Simulation summary

1. Zn$_{2}$InAlSeS$_{4}$ (space group R3m, No. 160): optB86b-vdW formation enthalpy -0.77 eV/atom
2. Fe$_{2}$Al$_{2}$Si$_{3}$ (space group P1, No. 1): r2SCAN meta-GGA formation enthalpy -0.20 eV/atom
3. BiSc$_{2}$AlTe$_{5}$ (space group Pm, No. 6): r2SCAN+rVV10 formation enthalpy -0.95 eV/atom
4. AlP$_{3}$O$_{6}$N$_{2}$ (space group C2, No. 5): r2SCAN+rVV10 formation enthalpy -2.08 eV/atom
5. Rh$_{2}$Sn$_{6}$Ge (space group P6$_{3}$/mmc, No. 194): r2SCAN meta-GGA formation enthalpy -0.14 eV/atom
6. MgHf$_{4}$B$_{6}$ (space group P$\bar{6}$m2, No. 187): r2SCAN meta-GGA formation enthalpy -0.85 eV/atom
7. WFe$_{3}$P$_{2}$ (space group P2$_{1}$/m, No. 11): r2SCAN meta-GGA formation enthalpy -0.27 eV/atom
8. CoRh2Te6 (space group C2/m): r2SCAN+rVV10 formation enthalpy -0.37 eV/atom
9. Sr$_{21}$Bi$_{8}$Br$_{18}$ (space group Fm$\bar{3}$m, No. 225): HSEsol formation enthalpy -1.81 eV/atom
10. Ni$_{2}$SnO$_{5}$ (space group C2/c, No. 15): r2SCAN+U+rVV10 formation enthalpy -1.21 eV/atom
11. Fe$_{4}$SnSe$_{3}$S$_{2}$ (space group P1, No. 1): r2SCAN+rVV10 formation enthalpy -0.44 eV/atom
12. MoGaSi$_{2}$ (space group P4$_{2}$/mnm, No. 136): r2SCAN meta-GGA formation enthalpy -0.02 eV/atom